{"compound": "3C-SiC", "system": "molybdenum atom occupying a silicon lattice site, 3C polytype, charge 0, spin 1, about Td symmetry", "method": "DD-PBE0 on HSE06 geometries", "spin population summed over all C atoms [electrons]": 0.21, "spin population summed over all Mo atoms [electrons]": 1.53, "spin population summed over all Si atoms [electrons]": 0.26}